First-principles data

formula & space group & case & functional & remark & result & lab value \\
\hline
C7H3ClN2O2 & P-1 & - & rVV10 & doubtful & hole effective mass m_h* harmonically averaged over directions 3.907 mₑ & - \\
SrCo2NiF8 (strontium cobalt nickel fluoride) & P2/m & - & HSE06 & not the ground state; doubtful: it includes the strain energy of another functional's geometry & formation energy from the elements -2.85 eV/atom & - \\
In3Sc2N5 & C2/m & - & PET-OMAD-S (machine-learned potential) & - & B_0 178 GPa & - \\
MnAlSi (manganese aluminum silicide) & Pnma & - & HSEsol & - & electron effective mass 0.87 mₑ & - \\
HfMo6P4 (hafnium molybdenum phosphide) & P-6m2 & at 3 GPa & HSE06 & - & average DOS within approximately ±0.4 eV of the Fermi level 0.467 states/eV per atom & - \\
YVO3 (yttrium vanadium oxide) & Pm-3m & - & PBEsol & - & average DOS within approximately ±0.2 eV of the Fermi level 0.528 states/eV per atom; spin polarization around the Fermi energy 16.70 % & - \\
TaMoN & P4/nmm & - & SCAN & - & average DOS within approximately ±0.2 eV of the Fermi level 0.260 states/eV per atom & - \\
C16H10CdN4S4 & C2 & - & SCAN+rVV10 & doubtful: it includes the strain energy of another functional's geometry & formation energy from the elements 0.00 eV/atom & - \\
γ-FeSi2 & - & +4.5% shear strain between [110] and [001] & HSE06 & - & average DOS within approximately ±0.2 eV of the Fermi level 0.547 states/eV per atom; Fermi velocity averaged over the Fermi surface 6.907 10⁵ m/s & - \\
HfW2Se8 & P-3m1 & - & vdW-DF2 & doubtful & electron effective mass 0.77 mₑ & - \\
intermetallic MnCoBi3 & Cmmm & - & r2SCAN & - & volume 24.7 Å^3/atom & - \\
intermetallic AgSnBi & I4mm & - & r2SCAN+rVV10 & - & formation energy from the elements 0.15 eV/atom & - \\
hexagonal MoP & - & +2.4% shear strain between [11-20] and [0001] & PET-MAD-S 1.6 (machine-learned potential) & - & ΔE vs. the undeformed cell 3.973 meV/atom; shear stress 3.666 GPa & - \\
NdScSb (neodymium scandium antimonide) & I4/mmm & - & PET-OMat-S (machine-learned potential) & - & volume 27.6 Å^3/atom & - \\
SnSi3O8 & Immm & - & PBEsol & - & electron effective mass 0.34 mₑ & - \\
α-LiNbWO6 & - & - & MS2 & doubtful & electron effective mass 0.84 mₑ & - \\
RhAgP2O8 & C2/m & +3% biaxial strain in the (001) plane, other dimensions held & MACE-MPA-0 (machine-learned potential) & - & ΔE vs. the undeformed cell 11.72 meV/atom; mean in-plane stress σ_∥ (positive = tensile) 4.495 GPa & - \\
Be4MgTe5 (beryllium magnesium telluride) & I-4m2 & - & PBEsol & - & B_0 54 GPa & - \\
PMCA Cu2ZnSnS4 & - & - & r2SCAN & - & a-axis lattice constant 5.404 Å; unit-cell parameter c 5.423 Å; mass density 4.608 g cm⁻³; mean NN distance 2.320 Å & Cu2ZnSnS4 (tetragonal): density = 4.55 g/cm³ (calculated from X-ray cell) \\
SrCaAu2F8 & I422 & - & r2SCAN & - & volume 15.0 Å^3/atom & - \\
Mg2WO5 (magnesium tungsten oxide) & Cmcm & - & PET-OMat-S (machine-learned potential) & - & min. optical phonon freq. at Γ (imag. as negative) 65.30 1/cm & - \\
ordered Ti0.8Zr0.2Se2 & P-3m1 & - & r2SCAN+D3(BJ) & - & average DOS within approximately ±0.4 eV of the Fermi level 0.279 states/eV per atom & - \\
intermetallic MnFe2Al4 & R-3m & - & LDA & doubtful: it includes the strain energy of another functional's geometry & formation energy from the elements -0.27 eV/atom & - \\
RbAg2TlSe2 (rubidium silver thallium selenide) & P-3m1 & P-3m1 order with 62% unlike pairs & r2SCAN & - & volume 28.0 Å^3/atom & - \\
intermetallic VRuGa & P63/mmc & - & PBEsol & - & min. optical phonon freq. at Γ (imag. as negative) -104.5 1/cm & - \\
intermetallic Zr4IrZn3 & Pmmm & - & r2SCAN & doubtful: it relaxed to a cell whose proportions differ from the given one's by over 8% & average DOS within approximately ±0.2 eV of the Fermi level 0.558 states/eV per atom & - \\
Ca2RuTaO6 (calcium ruthenium tantalum oxide) & C2/m & - & r2SCAN & - & net magnetic moment μ 0.10 μB per atom & - \\
AlS (aluminum sulfide) & I4/mmm & - & HSE06 & - & volume 17.2 Å^3/atom & - \\
HfGeO4 & Cm & - & LAK & - & electron effective mass 0.49 mₑ & - \\
ordered Hg0.25Zn0.75S0.75Te0.25 & R3m & - & PET-OMat-S (machine-learned potential) & without LO-TO splitting & ω_max(Γ) 311 1/cm & - \\
In8AsPS4 & Amm2 & - & MACE-MPA-0 (machine-learned potential) & - & min. optical phonon freq. at Γ (imag. as negative) -60.21 1/cm & - \\
CsRbMnCl4Br2 & I-4m2 & - & PBEsol & - & electron effective mass 0.77 mₑ & - \\